Calculated properties

Crystal  Symmetry  Functional  DOS near E_F (about ±0.4 eV) [states/eV per atom]
IrPtNi4Al6  I4mm  HSE  0.280
Sc3IrRhPb  P4mm  BEEF-vdW  0.592